Computed values

According to PET-OMAD-S (machine-learned potential), monoclinic PdCuAu3 (Cm, monoclinic) has a shear modulus (VRH average) of 34.47 GPa, a Hill Young's modulus EH of 96.78 GPa, a maximum zone-centre phonon frequency ω_max of the modelled cell of 177.9 cm⁻¹, an enthalpy of mixing ΔH_mix from the I4/m end members PdCu4 and PdAu4 of -2.726 meV per atom, a Hill-averaged Poisson ratio of 0.404 and an aggregate compressional wave velocity VP of 3.608 km/s.
According to PET-OMat-S+D3(BJ) (machine-learned potential), Mg2Cd2Zn4Te5Se3 (Pm) has a shear modulus (VRH average) of 16.65 GPa, a Hill Young's modulus EH of 44.59 GPa, a maximum zone-centre phonon frequency ω_max of the modelled cell of 296.1 cm⁻¹, an enthalpy of mixing ΔH_mix from the R3m end members MgCdZn2Te4 and MgCdZn2Se4 of 8.343 meV per atom, a Hill-averaged Poisson ratio of 0.339 and an aggregate compressional wave velocity VP of 3.658 km/s.
According to MACE-MPA-0 (machine-learned potential), monoclinic Ba2MnO3 (C2/c, monoclinic) (remark: not the ground state) has a shear modulus (VRH average) of 29.62 GPa, a Hill Young's modulus EH of 76.43 GPa and a Hill-averaged Poisson ratio of 0.290.
According to PET-OMat-S (machine-learned potential), HfCoNiGa (F-43m) has a shear modulus (VRH average) of 41.46 GPa, a Hill Young's modulus EH of 114.4 GPa, an elastic stiffness coefficient c11 of 187.1 GPa, an elastic stiffness coefficient c12 of 145.2 GPa, an elastic stiffness coefficient c44 of 65.25 GPa and a Hill-averaged Poisson ratio of 0.380.
At the PET-OMat-S (machine-learned potential) level, monoclinic InGa2AsSb2 (Cm, monoclinic) shows a shear modulus (VRH average) of 25.70 GPa, a Hill Young's modulus EH of 64.61 GPa, a Hill-averaged Poisson ratio of 0.257, a Vickers hardness (empirical model) of 3.880 GPa, an aggregate compressional wave velocity VP of 3.845 km/s and a polycrystalline transverse sound velocity of 2.199 km/s.
At the MACE-MPA-0 (machine-learned potential) level, trigonal Sc2In3AlN6 (P31m, trigonal) shows a shear modulus (VRH average) of 51.35 GPa, a Hill Young's modulus EH of 135.2 GPa, an elastic stiffness coefficient c11 of 194.2 GPa, an elastic stiffness coefficient c12 of 102.2 GPa, an elastic stiffness coefficient c13 of 77.68 GPa and an elastic stiffness coefficient c33 of 199.8 GPa.
According to B3LYP, orthorhombic CsRbAu2O2 (Immm, orthorhombic) has a shear modulus (VRH average) of 9.15 GPa, a Hill Young's modulus EH of 24.32 GPa, a maximum zone-centre phonon frequency ω_max of the modelled cell of 518.8 cm⁻¹, a Hill-averaged Poisson ratio of 0.329, an aggregate compressional wave velocity VP of 2.358 km/s and a polycrystalline transverse sound velocity of 1.191 km/s.
According to PBEsol, CdGa5Al5O16 (Cm) has a shear modulus (VRH average) of 79.72 GPa, a Hill Young's modulus EH of 209.2 GPa and a Hill-averaged Poisson ratio of 0.312.
According to PET-MAD-S 1.6 (machine-learned potential), triclinic ordered Sr0.7Ca0.3 (P-1, triclinic) has a shear modulus (VRH average) of 10.98 GPa, a Hill Young's modulus EH of 25.31 GPa, a Hill-averaged Poisson ratio of 0.153, an aggregate compressional wave velocity VP of 3.397 km/s, a polycrystalline transverse sound velocity of 2.175 km/s and a ΘD (elastic) of 190.0 K.
According to Hartree-Fock, orthorhombic CaMgC3 (Pmn2_1, orthorhombic) has a shear modulus (VRH average) of 33.73 GPa, a Hill Young's modulus EH of 87.50 GPa, a maximum zone-centre phonon frequency ω_max of the modelled cell of 1849 cm⁻¹, a Hill-averaged Poisson ratio of 0.297, an aggregate compressional wave velocity VP of 7.373 km/s and a polycrystalline transverse sound velocity of 3.961 km/s.
At the rVV10 level, monoclinic In7GaTe4Se4 (Pm, monoclinic) shows a shear modulus (VRH average) of 12.41 GPa, a Hill Young's modulus EH of 32.12 GPa and a Hill-averaged Poisson ratio of 0.294.
At the r2SCAN level, NaLiAg4Cl6 (Cmmm) shows a shear modulus (VRH average) of 10.05 GPa, a Hill Young's modulus EH of 28.02 GPa, an enthalpy of mixing ΔH_mix from the I4/mmm end members NaAg2Cl3 and LiAg2Cl3 of 0.982 meV per atom, a Hill-averaged Poisson ratio of 0.394, an aggregate compressional wave velocity VP of 3.592 km/s and a polycrystalline transverse sound velocity of 1.501 km/s.